First-principles data

DFT-r2SCAN predicts that Be2CuInTe4 in I-42m has a bulk modulus B0 of 54 GPa.

optB86b-vdW gives PtCoNi2Si8 in R-3m (at 6 GPa) an electronic density of states near the Fermi level (within about 0.4 eV) of 0.215 states/eV per atom.

MS-PBEl predicts that Li3BrI2 in Imm2 (remark: doubtful) has a directionally averaged hole effective mass (harmonic mean) of 1.350 m₀.

HSE06+D3(BJ) predicts that C12H12N2Te2 in P-1 (+3% uniaxial strain parallel to [001]) has a theoretical min. direct gap of 2.131 eV and a directionally averaged hole effective mass (harmonic mean) of 1.388 m₀.

BEEF-vdW predicts that WTi2IrO8 in Cmm2 (remark: doubtful: it includes the strain energy of another functional's geometry) has a heat of formation of -2.22 eV atom⁻¹.

DFT-PBEsol gives Ir2Sn2SeS in Pc ((010) biaxial strain, ε = +2.4%) a strain-induced change in total energy of 18.11 meV per atom and a direction-averaged in-plane stress σip (positive for tension) of 6.016 GPa.

DFT-HSE06 predicts that SnC2N4 in Pn-3m has a theoretical Eg of 5.18 eV.

DFT-HSE06 predicts that Hg3S2Se in P6_3mc ((0001) biaxial strain, ε = +3%) has a mean atomic volume of 28.2 Å³ per atom.

DFT-PBEsol gives Sc4SbTeSeS in P2/m an electronic density of states near the Fermi level (within about 0.2 eV) of 0.477 states/eV per atom.

WC predicts that Ce2CoNiN in P4/mmm has a net magnetization of 0.13 μB per atom.

DFT-PBEsol gives CaB4O7 in Cmcm ((001) biaxial strain, ε = +2.4%) an average electron effective mass of 0.69 m₀.

DD-r2SCANH gives Pb2ZnO2Cl2 in C2/m a theoretical min. direct gap of 4.294 eV.

v2-sregTM predicts that FeMn2PtNi4 in Pmmm (remark: not the ground state) has a net magnetization of 1.64 μB per atom.

PET-OMat-S (machine-learned potential) predicts that HfCr2AlC2 in P6_3/mmc has a mean atomic volume of 11.9 Å³ per atom.

SevenNet-l3i5 (machine-learned potential) gives Hf2Mn3Fe in R-3m (+1.5% biaxial strain in the (10-10) plane) a strain-induced change in total energy of 3.518 meV per atom and a direction-averaged in-plane stress σip (positive for tension) of 2.590 GPa.

MACE-MPA-0 (machine-learned potential) predicts that Zr2MnCu in Immm has a bulk modulus B0 of 99 GPa.